We ran r2SCAN on BaTaN2 (space group P4/nmm) and found that its net magnetization is 0.11 μ_B/atom.